Computed values

At the r²SCAN level, zirconium zinc carbide (Zr2ZnC) (space group #166) shows an orbital-resolved DOS at EF for Zr 4d (eV⁻¹ per Zr atom) of 0.48, an orbital-resolved DOS at EF for Zn 3d (eV⁻¹ per Zn atom) of 0.007 and an orbital-resolved DOS at EF for C 2p (eV⁻¹ per C atom) of 0.080. At the r²SCAN level, Ba2Pt6BP (space group R-3m) shows an occupation n_5p per Ba atom of 6.0, a Ba 5p-band center vs. EF (occupied states) of -13.17 eV, an occupation n_5d per Pt atom of 9.0, a Pt 5d-band center vs. EF (occupied states) of -3.30 eV, an occupation n_2p per B atom of 2.8 and a B 2p-band center vs. EF (occupied states) of -4.20 eV.